Task: estimate the GGA-PBE result for YCr$_9$Si$_4$ (I4/mcm).
Answer: lattice constant a 7.981 Å and lattice constant c 11.78 Å

Task: estimate the GGA-PBEsol result for SiGe (P21/m) (+2.4% biaxial strain in the (001) plane, other dimensions held) (remark: doubtful: the gap is so narrow that the bands may be inverted).
Answer: hole mass (harmonic mean over directions) 0.118 m_e